1. clean (0001) surface of ruthenium, RuO4 adsorbed on a full inhibitor layer of 1,3-dimethylimidazol-2-ylidene (bound by IMe → C5H7N2* + ½ H2; 3.8 per nm²), in-plane cell area 1.57 nm²: transition-state theory on r²SCAN+rVV10 (remark: not checked against measurements; the adsorbed precursor is ionized, so this holds only at about one per cell; with estimated vibrations) Arrhenius activation energy of molecular desorption at 250 °C 2.08 eV, log₁₀ of the Arrhenius prefactor for desorption of the intact molecule, in s⁻¹, at 250 °C 15.4, common logarithm of k_des in s⁻¹ for the molecularly adsorbed species leaving intact at 150 °C -9.4, common logarithm of k_des in s⁻¹ for the molecularly adsorbed species leaving intact at 250 °C -4.6, common logarithm of k_des in s⁻¹ for the molecularly adsorbed species leaving intact at 350 °C -1.4